Calculated properties

At the HSE06 on r2SCAN geometries level, an O atom (bonded to 1 In, 1 Ga and 1 Zn; 2.94 Å from the defect) at an O vacancy (charge +2; the missing O was bonded to 1 In and 2 Ga; nearest metals Ga at 1.9 Å, Ga at 2.0 Å, In at 2.6 Å, In at 3.0 Å and Zn at 3.5 Å) in low-density a-InGaZnO4 model with ρ = 5.24 g·cm⁻³ (remark: such values missed their lab check; a learned potential made the glass) shows a nuclear quadrupole coupling constant C_Q of ¹⁷O of 6.35 MHz.

According to r²SCAN, an O atom (bonded to 4 In; 2.68 Å from the defect) at an O vacancy holding one H (charge -1; as H on metal; the missing O was bonded to 4 In; nearest metals In at 1.7 Å, In at 1.9 Å, In at 2.2 Å, In at 3.1 Å and In at 3.7 Å) in amorphous In-Ga-Zn oxide (In:Ga:Zn = 10:1:1) (remark: such values missed their lab check; a learned potential made the glass; it may ionize in a larger cell; metals trap two of the electrons, and in HSE06 such forms are almost never as stable as charge +1) has a nuclear quadrupole coupling constant C_Q of ¹⁷O of 1.48 MHz and an EFG asymmetry parameter η of 0.54.

At the r²SCAN level, an O atom (bonded to 3 Ga; 2.98 Å from the defect) at interstitial H (charge +1; as a hydroxyl; nearest metals Ga at 2.5 Å, Ga at 2.6 Å, Ga at 2.9 Å, Ga at 3.0 Å and Ga at 3.3 Å) in amorphous Ga2O3 (remark: such values missed their lab check; a learned potential made the glass) shows a nuclear quadrupole coupling constant C_Q of ¹⁷O of 5.20 MHz and an EFG asymmetry parameter η of 0.18.

According to HSE06 on r2SCAN geometries, an O atom (bonded to 3 In and 1 Zn; 2.45 Å from the defect) at an O vacancy holding one H (charge -1; as H on metal; the missing O was bonded to 1 In and 2 Zn; nearest metals Zn at 1.9 Å, Zn at 2.2 Å, In at 2.4 Å, In at 2.8 Å and Zn at 3.1 Å) in a-In–Ga–Zn–O with cation ratio In:Ga:Zn = 2:1:3 (remark: such values missed their lab check; a learned potential made the glass; it may ionize in a larger cell; metals trap two of the electrons, and in HSE06 such forms are almost never as stable as charge +1) has a nuclear quadrupole coupling constant C_Q of ¹⁷O of 2.98 MHz.

At the r²SCAN level, an O atom (bonded to 1 In, 1 Ga and 2 Zn; 3.15 Å from the defect) at an O vacancy (charge +2; the missing O was bonded to 1 In, 1 Ga and 2 Zn; nearest metals In at 2.2 Å, Zn at 2.6 Å, Zn at 2.8 Å, Ga at 2.9 Å and Zn at 3.0 Å) in amorphous In-Ga-Zn oxide (In:Ga:Zn = 5:1:6) (remark: such values missed their lab check; a learned potential made the glass; the structure isn't a minimum in HSE06) shows a nuclear quadrupole coupling constant C_Q of ¹⁷O of 2.75 MHz and an EFG asymmetry parameter η of 0.81.

According to LAK on r2SCAN geometries, an O atom (bonded to 4 In; 3.45 Å from the defect) at interstitial H (charge -1; as a hydroxyl; nearest metals In at 2.6 Å, In at 2.7 Å, In at 2.7 Å, In at 2.8 Å and In at 2.9 Å) in am-In2O3 (remark: such values missed their lab check; a learned potential made the glass; it may ionize in a larger cell; metals trap two of the electrons, and in HSE06 such forms are almost never as stable as charge +1) has a nuclear quadrupole coupling constant C_Q of ¹⁷O of 2.17 MHz.

At the HSE06 on r2SCAN geometries level, an O atom (bonded to 2 In and 1 Ga at 1.84 to 2.16 Å) in amorphous indium gallium oxide with an atomic In:Ga ratio of 2:1 (defect-free, melt-quenched sample 1) (remark: such values missed their lab check; a learned potential made the glass) shows a nuclear quadrupole coupling constant C_Q of ¹⁷O of 5.65 MHz.

At the r²SCAN level, an O atom (bonded to 3 In and 1 Ga at 1.83 to 2.33 Å) in a-In–Ga–Zn–O with cation ratio In:Ga:Zn = 3:1:1 (defect-free, melt-quenched sample 4) (remark: such values missed their lab check; a learned potential made the glass) shows a nuclear quadrupole coupling constant C_Q of ¹⁷O of -2.93 MHz and an EFG asymmetry parameter η of 0.62.

According to HSE06 on r2SCAN geometries, an O atom (bonded to 1 In, 1 Ga and 1 Zn; 3.72 Å from the defect) at an O vacancy holding one H (charge -1; as H on metal; the missing O was bonded to 1 Ga and 2 Zn; nearest metals Zn at 1.6 Å, Zn at 1.7 Å, Zn at 2.1 Å, Zn at 2.2 Å and Zn at 3.3 Å) in a-In–Ga–Zn–O with cation ratio In:Ga:Zn = 1:1:4 (remark: such values missed their lab check; a learned potential made the glass; it may ionize in a larger cell; metals trap two of the electrons, and in HSE06 such forms are almost never as stable as charge +1; includes a lasting rearrangement of the glass) has a nuclear quadrupole coupling constant C_Q of ¹⁷O of 5.15 MHz.

According to r²SCAN, an O atom (bonded to 2 In and 2 Zn at 1.99 to 2.18 Å) in a-In–Ga–Zn–O with cation ratio In:Ga:Zn = 2:1:1 (defect-free, melt-quenched sample 5) (remark: such values missed their lab check; a learned potential made the glass) has a nuclear quadrupole coupling constant C_Q of ¹⁷O of -1.61 MHz and an EFG asymmetry parameter η of 0.54.

According to HSE06 on r2SCAN geometries, an O atom (bonded to 1 In and 3 Zn; 3.03 Å from the defect) at an O vacancy holding one H (charge +1; as H on metal; the missing O was bonded to 1 In and 4 Zn; nearest metals Zn at 1.8 Å, Zn at 2.2 Å, In at 2.2 Å, Zn at 2.6 Å and Zn at 2.7 Å) in amorphous indium zinc oxide with an atomic In:Zn ratio of 1:5 (remark: such values missed their lab check; a learned potential made the glass) has a nuclear quadrupole coupling constant C_Q of ¹⁷O of 1.96 MHz.

At the r²SCAN level, an O atom (bonded to 1 In and 2 Ga; 3.65 Å from the defect) at interstitial H (charge +1; as a hydroxyl; nearest metals In at 2.6 Å, In at 2.7 Å, Ga at 2.8 Å, In at 2.8 Å and Ga at 2.9 Å) in amorphous indium gallium oxide with an atomic In:Ga ratio of 1:1 (remark: such values missed their lab check; a learned potential made the glass) shows a nuclear quadrupole coupling constant C_Q of ¹⁷O of 3.78 MHz and an EFG asymmetry parameter η of 0.57.

At the r²SCAN level, an O atom (bonded to 3 Ga; 2.87 Å from the defect) (the lower in coupling of 2 such) at an O vacancy (charge 0; the missing O was bonded to 2 In and 1 Ga; nearest metals Ga at 1.6 Å, In at 1.9 Å, In at 2.4 Å, Ga at 3.0 Å and Ga at 3.4 Å) in amorphous indium gallium oxide with an atomic In:Ga ratio of 1:2 (remark: such values missed their lab check; a learned potential made the glass) shows a nuclear quadrupole coupling constant C_Q of ¹⁷O of 6.26 MHz and an EFG asymmetry parameter η of 0.19.

According to r²SCAN, an O atom (bonded to 2 Ga; to 3 Ga without the defect; 1.82 Å from the defect) at an O vacancy (charge 0; the missing O was bonded to 3 Ga; nearest metals Ga at 1.5 Å, Ga at 1.8 Å, Ga at 2.1 Å, Ga at 3.2 Å and Ga at 3.5 Å) in amorphous indium gallium oxide with an atomic In:Ga ratio of 1:5 (remark: such values missed their lab check; a learned potential made the glass) has a nuclear quadrupole coupling constant C_Q of ¹⁷O of -6.73 MHz and an EFG asymmetry parameter η of 0.51.

According to HSE06 on r2SCAN geometries, an O atom (bonded to 1 In, 1 Ga and 1 Zn; to 1 In, 1 Ga and 2 Zn without the defect; 2.39 Å from the defect) at an O vacancy (charge +2; the missing O was bonded to 2 In, 1 Ga and 1 Zn; nearest metals In at 2.1 Å, Ga at 2.2 Å, Zn at 2.5 Å, Zn at 3.6 Å and In at 3.6 Å) in a-In–Ga–Zn–O with cation ratio In:Ga:Zn = 1:3:2 (remark: such values missed their lab check; a learned potential made the glass) has a nuclear quadrupole coupling constant C_Q of ¹⁷O of 5.29 MHz.

At the HSE06 on r2SCAN geometries level, an O atom (bonded to 1 In and 2 Ga; 3.50 Å from the defect) at interstitial H (charge -1; as H on metal; nearest metals Ga at 1.7 Å, Zn at 1.7 Å, In at 3.0 Å, Ga at 3.0 Å and In at 3.2 Å) in a-In–Ga–Zn–O with cation ratio In:Ga:Zn = 2:2:1 (remark: such values missed their lab check; a learned potential made the glass; usually not the lowest form at this charge; includes a lasting rearrangement of the glass; the sign means little, as η is near 1) shows a nuclear quadrupole coupling constant C_Q of ¹⁷O of 4.32 MHz.

According to LAK on r2SCAN geometries, an O atom (bonded to 1 Ga and 2 Zn; 3.07 Å from the defect) at interstitial H (charge -1; as a hydroxyl; nearest metals Ga at 2.3 Å, Zn at 2.4 Å, Zn at 2.5 Å, Zn at 2.6 Å and Zn at 2.6 Å) in a-In–Ga–Zn–O with cation ratio In:Ga:Zn = 1:3:6 (remark: such values missed their lab check; a learned potential made the glass; metals trap two of the electrons, and in HSE06 such forms are almost never as stable as charge +1; includes a lasting rearrangement of the glass) has a nuclear quadrupole coupling constant C_Q of ¹⁷O of 4.74 MHz.

At the LAK on r2SCAN geometries level, an O atom (bonded to 2 In and 2 Zn at 1.91 to 2.27 Å) in a-In–Ga–Zn–O with cation ratio In:Ga:Zn = 5:1:3 (defect-free, melt-quenched sample 2) (remark: such values missed their lab check; a learned potential made the glass) shows a nuclear quadrupole coupling constant C_Q of ¹⁷O of 1.95 MHz.

At the r²SCAN level, an O atom (bonded to 1 Ga and 3 Zn; 3.93 Å from the defect) at interstitial H (charge -1; as a hydroxyl; nearest metals Ga at 2.2 Å, Ga at 2.4 Å, Zn at 2.4 Å, Zn at 2.6 Å and Zn at 2.7 Å) in amorphous Ga-Zn oxide (Ga:Zn = 1:1) (remark: such values missed their lab check; a learned potential made the glass; metals trap two of the electrons, and in HSE06 such forms are almost never as stable as charge +1; includes a lasting rearrangement of the glass) shows a nuclear quadrupole coupling constant C_Q of ¹⁷O of -1.97 MHz and an EFG asymmetry parameter η of 0.49.

According to LAK on r2SCAN geometries, an O atom (bonded to 2 In and 2 Zn; 3.67 Å from the defect) at an O vacancy (charge 0; the missing O was bonded to 2 In and 2 Zn; nearest metals Zn at 1.7 Å, In at 2.0 Å, Zn at 2.3 Å, In at 2.5 Å and In at 3.2 Å) in a-In–Ga–Zn–O with cation ratio In:Ga:Zn = 3:1:2 (remark: such values missed their lab check; a learned potential made the glass; it may ionize in a larger cell) has a nuclear quadrupole coupling constant C_Q of ¹⁷O of 2.84 MHz.

According to LAK on r2SCAN geometries, an O atom (bonded to 2 In and 1 Zn; 3.94 Å from the defect) at interstitial H (charge -1; as a hydroxyl; nearest metals Zn at 2.3 Å, Zn at 2.4 Å, In at 2.5 Å, In at 2.7 Å and In at 3.3 Å) in a-In–Ga–Zn–O with cation ratio In:Ga:Zn = 2:1:2 (remark: such values missed their lab check; a learned potential made the glass; metals trap two of the electrons, and in HSE06 such forms are almost never as stable as charge +1; includes a lasting rearrangement of the glass) has a nuclear quadrupole coupling constant C_Q of ¹⁷O of 3.16 MHz.

At the HSE06 on r2SCAN geometries level, an O atom (bonded to 2 Ga and 2 Zn; to 2 Ga and 1 Zn without the defect; 3.12 Å from the defect) at an O vacancy holding two H (charge +2; as one H on metal and a hydroxyl; the missing O was bonded to 1 In and 2 Ga; nearest metals Ga at 1.6 Å, Ga at 2.0 Å, In at 2.6 Å, Ga at 3.2 Å and Ga at 3.3 Å) in a-In–Ga–Zn–O with cation ratio In:Ga:Zn = 1:4:1 (remark: such values missed their lab check; a learned potential made the glass) shows a nuclear quadrupole coupling constant C_Q of ¹⁷O of -3.94 MHz.

According to r²SCAN, an O atom (bonded to 2 In and 1 Ga at 1.89 to 2.18 Å) in a-In–Ga–Zn–O with cation ratio In:Ga:Zn = 3:2:1 (defect-free, melt-quenched sample 1) (remark: such values missed their lab check; a learned potential made the glass) has a nuclear quadrupole coupling constant C_Q of ¹⁷O of -2.88 MHz and an EFG asymmetry parameter η of 0.64.

At the r²SCAN level, an O atom (bonded to 1 In and 2 Ga; to 1 In and 3 Ga without the defect; 3.74 Å from the defect) at interstitial H (charge -1; as a hydroxyl; nearest metals Ga at 2.4 Å, Ga at 2.5 Å, In at 2.7 Å, Ga at 2.8 Å and In at 3.0 Å) in amorphous In-Ga oxide (In:Ga = 3:1) (remark: such values missed their lab check; a learned potential made the glass; it may ionize in a larger cell; metals trap two of the electrons, and in HSE06 such forms are almost never as stable as charge +1; includes a lasting rearrangement of the glass) shows a nuclear quadrupole coupling constant C_Q of ¹⁷O of -4.95 MHz and an EFG asymmetry parameter η of 0.40.

According to r²SCAN, an O atom (bonded to 1 In, 1 Ga and 1 Zn at 1.85 to 2.15 Å) in a-In–Ga–Zn–O with cation ratio In:Ga:Zn = 1:1:2 (defect-free, melt-quenched sample 6) (remark: such values missed their lab check; a learned potential made the glass) has a nuclear quadrupole coupling constant C_Q of ¹⁷O of 6.71 MHz and an EFG asymmetry parameter η of 0.16.

At the LAK on r2SCAN geometries level, an O atom (bonded to 1 In and 2 Zn; to 1 In and 3 Zn without the defect; 2.97 Å from the defect) at an O vacancy (charge 0; the missing O was bonded to 3 In and 1 Zn; nearest metals In at 2.0 Å, In at 2.4 Å, Zn at 2.6 Å, In at 2.8 Å and Zn at 3.4 Å) in amorphous indium zinc oxide with an atomic In:Zn ratio of 1:1 (remark: such values missed their lab check; a learned potential made the glass) shows a nuclear quadrupole coupling constant C_Q of ¹⁷O of 3.92 MHz.

According to r²SCAN, an O atom (bonded to 4 Zn at 1.91 to 2.04 Å) in amorphous In-Zn oxide (In:Zn = 1:3) (defect-free, quenched sample 1) (remark: such values missed their lab check; a learned potential made the glass; the sign means little, as η is near 1) has a nuclear quadrupole coupling constant C_Q of ¹⁷O of 2.06 MHz and an EFG asymmetry parameter η of 0.95.

At the LAK on r2SCAN geometries level, an O atom (bonded to 3 Ga at 1.88 to 1.92 Å) in amorphous gallium zinc oxide with an atomic Ga:Zn ratio of 5:1 (defect-free, melt-quenched sample 2) (remark: such values missed their lab check; a learned potential made the glass) shows a nuclear quadrupole coupling constant C_Q of ¹⁷O of 4.85 MHz.

At the r²SCAN level, an O atom (bonded to 4 In at 2.15 to 2.55 Å) in a-In–Ga–Zn–O with cation ratio In:Ga:Zn = 4:1:1 (defect-free, melt-quenched sample 3) (remark: such values missed their lab check; a learned potential made the glass; the sign means little, as η is near 1) shows a nuclear quadrupole coupling constant C_Q of ¹⁷O of 1.66 MHz and an EFG asymmetry parameter η of 1.